Simulation summary

| formula | symmetry | system | method | remark | result |
|---|---|---|---|---|---|
| orthorhombic HfO2 | Pca21, No. 29 | S hopping between interstitial positions, path: the lowest for long-range travel along one line, charge -2 | r²SCAN | a rival form or path lies close; not checked against measurements | migration barrier at a hydrostatic volume change of -1.5% 1.028 eV; migration barrier at a hydrostatic volume change of +1.5% 1.055 eV; migration barrier at +2% biaxial strain in the (001) plane 1.146 eV; migration barrier at -1% strain under uniaxial stress along [100] 1.061 eV; migration barrier at +1% strain under uniaxial stress along [100] 1.040 eV |
| diamond cubic Si | - | Ag hopping between interstitial positions, path: the lowest for long-range travel, charge +1 | r²SCAN | this method missed its lab check | migration barrier at a hydrostatic volume change of -1.5% 0.386 eV; migration barrier at a hydrostatic volume change of +1.5% 0.319 eV; migration barrier at -2% biaxial strain in the (001) plane in the most favourable orientation 0.413 eV; migration barrier at +2% biaxial strain in the (001) plane in the most favourable orientation 0.300 eV; migration barrier at -1% strain under uniaxial stress along [110] in the most favourable orientation 0.347 eV; migration barrier at +1% strain under uniaxial stress along [110] in the most favourable orientation 0.323 eV |
| wurtzite OZn | - | diffusion of the Ti_Zn-Vac_Zn complex, path: the lowest for long-range travel within one plane, charge 0 | r²SCAN | a rival form or path lies close; not checked against measurements | migration barrier at a hydrostatic volume change of -1.5% 1.341 eV; migration barrier at a hydrostatic volume change of +1.5% 1.592 eV; migration barrier at -2% biaxial strain in the (001) plane 1.142 eV; migration barrier at +2% biaxial strain in the (001) plane 1.783 eV; migration barrier at -1% strain under uniaxial stress along [100] in the most favourable orientation 1.367 eV; migration barrier at +1% strain under uniaxial stress along [100] in the most favourable orientation 1.458 eV |